{"compound": "non-crystalline SiOCN with 11 atom % H (represented by Si40O40N18C10H14)", "system": "reaction Si-N + CH3OH → Si-OCH3 + H-N of one molecule with one Si-N bond, at one 1.78 Å bond picked as typical, with the attacked Si bonded to 1 O, 2 N and 1 C, and the leaving N to 3 Si at angles of 109° and 126° to the bond", "method": "PBE0-D3(BJ) on r²SCAN+rVV10 geometries", "remark": "the glass is a bond-switching model; the attacked bond doesn't fully break", "calculated Γ-point electronic gap of the cell in the reaction's final state [eV]": 6.05}
{"compound": "amorphous silicon oxycarbide with 9% C and no H (modelled as Si42C10O64)", "system": "reaction Si-C + CH3OH → Si-OCH3 + H-C of one molecule with one Si-C bond, at one 1.94 Å bond picked for a low transition state, with the attacked Si bonded to 3 O and 1 C, and the leaving C to 4 Si at angles of 106°, 110° and 114° to the bond", "method": "PBE0-D3(BJ) on r²SCAN+rVV10 geometries", "remark": "the glass is a bond-switching model", "calculated zone-center band gap of the bare supercell before adding the molecule [eV]": 7.16, "calculated band gap Eg of the simulation cell (Γ point, pre-reactive complex) [eV]": 7.29, "calculated electronic gap of the cell at k = 0 in the transition state (TS) [eV]": 5.83, "calculated Γ-point electronic gap of the cell in the reaction's final state [eV]": 7.36}
{"compound": "SrTiO3 in non-crystalline form", "system": "reaction Ti-O + NH3 → Ti-NH2 + H-O of one molecule with one Ti-O bond, at one 1.77 Å bond picked for a low transition state, with the attacked Ti bonded to 5 O, and the leaving O to 1 Ti and 3 Sr at angles of 91°, 100° and 147° to the bond", "method": "PBE0-D3(BJ) on r²SCAN+rVV10 geometries", "remark": "a learned potential made the glass", "calculated zone-center band gap of the bare supercell before adding the molecule [eV]": 5.65, "calculated band gap Eg of the simulation cell (Γ point, pre-reactive complex) [eV]": 5.49}
{"compound": "SnO2 in non-crystalline form", "system": "reaction Sn-O + HCl → Sn-Cl + H-O of one molecule with one Sn-O bond, at one 1.92 Å bond picked for a low transition state, with the attacked Sn bonded to 6 O, and the leaving O to 2 Sn at an angle of 140° to the bond", "method": "PBE0-D3(BJ) on r²SCAN+rVV10 geometries", "remark": "a learned potential made the glass; the molecule falls apart with no barrier; the attacked bond doesn't fully break", "calculated Γ-point electronic gap of the cell in the reaction's final state [eV]": 2.81}
{"compound": "Si4O5N2 in non-crystalline form", "system": "reaction Si-N + HCl → Si-Cl + H-N of one molecule with one Si-N bond, at one 1.71 Å bond picked as typical, with the attacked Si bonded to 1 O and 3 N, and the leaving N to 3 Si at angles of 113° and 119° to the bond", "method": "PBE0-D3(BJ) on r²SCAN+rVV10 geometries", "remark": "a learned potential made the glass; the attacked bond doesn't fully break", "calculated Γ-point electronic gap of the cell in the reaction's final state [eV]": 5.76}
{"compound": "amorphous TiO2", "system": "reaction Ti-O + H2S → Ti-SH + H-O of one molecule with one Ti-O bond, at one 1.88 Å bond picked for a low transition state, with the attacked Ti bonded to 6 O, and the leaving O to 3 Ti at angles of 94° and 131° to the bond", "method": "PBE0-D3(BJ) on r²SCAN+rVV10 geometries", "remark": "a learned potential made the glass; the attacked bond doesn't fully break; a higher saddle may lie on the way", "calculated electronic gap of the cell at k = 0 in the transition state (TS) [eV]": 4.04}
{"compound": "SiOₓ glass (x = 1.75, simulated as Si40O70)", "system": "reaction Si-Si + HCl → Si-Cl + H-Si of one molecule with one Si-Si bond, at one 2.3 Å bond picked for a low product, with the attacked Si bonded to 3 O and 1 Si, and the leaving Si to 3 O and 1 Si at angles of 110°, 110° and 111° to the bond", "method": "r²SCAN+rVV10", "remark": "the glass is a bond-switching model; the highest of 2 saddles", "calculated electronic gap of the cell at k = 0 in the transition state (TS) [eV]": 3.83}
{"compound": "non-crystalline SiO2 with 1 mol of OH per 6 mol of Si (simulation cell Si36O75H6)", "system": "reaction Si-O + HBr → Si-Br + H-O of one molecule with one Si-O bond, at one 1.59 Å bond picked as typical, with the attacked Si bonded to 4 O, and the leaving O to 2 Si at an angle of 172° to the bond", "method": "PBE0-D3(BJ) on r²SCAN+rVV10 geometries", "remark": "the glass is a bond-switching model", "calculated zone-center band gap of the bare supercell before adding the molecule [eV]": 8.26, "calculated band gap Eg of the simulation cell (Γ point, pre-reactive complex) [eV]": 7.19}
{"compound": "GeSe in non-crystalline form", "system": "reaction Ge-Se + HCl → Ge-Cl + H-Se of one molecule with one Ge-Se bond, at one 2.43 Å bond picked as typical, with the attacked Ge bonded to 2 Se and 1 Ge, and the leaving Se to 2 Ge at an angle of 104° to the bond", "method": "PBE0-D3(BJ) on r²SCAN+rVV10 geometries", "remark": "a learned potential made the glass; the attacked bond doesn't fully break", "calculated electronic gap of the cell at k = 0 in the transition state (TS) [eV]": 1.94, "calculated Γ-point electronic gap of the cell in the reaction's final state [eV]": 1.96}
{"compound": "organosilicate glass (SiCOH) with one methyl group to three Si (modelled as Si30C10O55H30)", "system": "reaction Si-O + CH3OH → Si-OCH3 + H-O of one molecule with one Si-O bond, at one 1.63 Å bond picked for a low product, with the attacked Si bonded to 3 O and 1 C, and the leaving O to 2 Si at an angle of 151° to the bond", "method": "PBE0-D3(BJ) on r²SCAN+rVV10 geometries", "remark": "the glass is a bond-switching model", "calculated zone-center band gap of the bare supercell before adding the molecule [eV]": 8.00, "calculated band gap Eg of the simulation cell (Γ point, pre-reactive complex) [eV]": 7.14, "calculated electronic gap of the cell at k = 0 in the transition state (TS) [eV]": 7.38, "calculated Γ-point electronic gap of the cell in the reaction's final state [eV]": 7.81}
{"compound": "MgSiO3 in non-crystalline form", "system": "reaction Si-O + HCl → Si-Cl + H-O of one molecule with one Si-O bond, at one 1.55 Å bond picked for a low transition state, with the attacked Si bonded to 4 O, and the leaving O to 1 Si and 1 Mg at an angle of 151° to the bond", "method": "PBE0-D3(BJ) on r²SCAN+rVV10 geometries", "remark": "a learned potential made the glass", "calculated zone-center band gap of the bare supercell before adding the molecule [eV]": 6.18}
{"compound": "amorphous LaAlO3", "system": "reaction Al-O + H2S → Al-SH + H-O of one molecule with one Al-O bond, at one 1.72 Å bond picked as typical, with the attacked Al bonded to 4 O, and the leaving O to 1 Al and 2 La at angles of 127° and 127° to the bond", "method": "PBE0-D3(BJ) on r²SCAN+rVV10 geometries", "remark": "a learned potential made the glass", "calculated zone-center band gap of the bare supercell before adding the molecule [eV]": 6.04}
{"compound": "Si-rich a-SiN:H with 13 at.% H (Si52N56H16 model)", "system": "reaction Si-Si + NH3 → Si-NH2 + H-Si of one molecule with one Si-Si bond, at one 2.37 Å bond picked as typical, with the attacked Si bonded to 2 N and 2 Si, and the leaving Si to 1 H, 2 N and 1 Si at angles of 100°, 114° and 119° to the bond", "method": "PBE0-D3(BJ) on r²SCAN+rVV10 geometries", "remark": "the glass is a bond-switching model", "calculated zone-center band gap of the bare supercell before adding the molecule [eV]": 4.08, "calculated band gap Eg of the simulation cell (Γ point, pre-reactive complex) [eV]": 4.08, "calculated Γ-point electronic gap of the cell in the reaction's final state [eV]": 4.42}
{"compound": "InGaZnO4 in non-crystalline form", "system": "reaction Zn-O + HCl → Zn-Cl + H-O of one molecule with one Zn-O bond, at one 1.97 Å bond picked for a low product, with the attacked Zn bonded to 4 O, and the leaving O to 2 Zn and 2 In at angles of 84°, 113° and 166° to the bond", "method": "PBE0-D3(BJ) on r²SCAN+rVV10 geometries", "remark": "a learned potential made the glass; the molecule falls apart with no barrier; the attacked bond doesn't fully break", "calculated Γ-point electronic gap of the cell in the reaction's final state [eV]": 3.30}
{"compound": "HfSiO4 in non-crystalline form", "system": "reaction Si-O + H2S → Si-SH + H-O of one molecule with one Si-O bond, at one 1.63 Å bond picked for a low transition state, with the attacked Si bonded to 4 O, and the leaving O to 1 Si and 1 Hf at an angle of 121° to the bond", "method": "PBE0-D3(BJ) on r²SCAN+rVV10 geometries", "remark": "a learned potential made the glass", "calculated zone-center band gap of the bare supercell before adding the molecule [eV]": 6.72, "calculated band gap Eg of the simulation cell (Γ point, pre-reactive complex) [eV]": 5.99, "calculated Γ-point electronic gap of the cell in the reaction's final state [eV]": 6.33}
{"compound": "amorphous GeS2", "system": "reaction Ge-S + H2S → Ge-SH + H-S of one molecule with one Ge-S bond, at one 2.42 Å bond picked for a low product, with the attacked Ge bonded to 2 S, and the leaving S to 2 Ge at an angle of 89° to the bond", "method": "PBE0-D3(BJ) on r²SCAN+rVV10 geometries", "remark": "a learned potential made the glass; leaves out any barrier to the bond's final parting", "calculated electronic gap of the cell at k = 0 in the transition state (TS) [eV]": 3.12}
{"compound": "GeSe2 in non-crystalline form", "system": "reaction Se-Se + HCl → Se-Cl + H-Se of one molecule with one Se-Se bond, at one 2.34 Å bond picked for a low transition state and for a low product, with the attacked Se bonded to 1 Se and 1 Ge, and the leaving Se to 1 Se and 1 Ge at an angle of 101° to the bond", "method": "PBE0-D3(BJ) on r²SCAN+rVV10 geometries", "remark": "a learned potential made the glass; the attacked bond doesn't fully break", "calculated Γ-point electronic gap of the cell in the reaction's final state [eV]": 2.58}
{"compound": "La2O3 in non-crystalline form", "system": "reaction La-O + NH3 → La-NH2 + H-O of one molecule with one La-O bond, at one 2.36 Å bond picked as typical, with the attacked La bonded to 6 O, and the leaving O to 4 La at angles of 100°, 120° and 133° to the bond", "method": "PBE0-D3(BJ) on r²SCAN+rVV10 geometries", "remark": "a learned potential made the glass; the attacked bond doesn't fully break", "calculated Γ-point electronic gap of the cell in the reaction's final state [eV]": 5.46}
{"compound": "Al2SiO5 in non-crystalline form", "system": "reaction Al-O + HCl → Al-Cl + H-O of one molecule with one Al-O bond, at one 1.75 Å bond picked as typical, with the attacked Al bonded to 4 O, and the leaving O to 1 Si and 2 Al at angles of 116° and 150° to the bond", "method": "PBE0-D3(BJ) on r²SCAN+rVV10 geometries", "remark": "a learned potential made the glass; the attacked bond doesn't fully break; a higher saddle may lie on the way", "calculated electronic gap of the cell at k = 0 in the transition state (TS) [eV]": 6.44}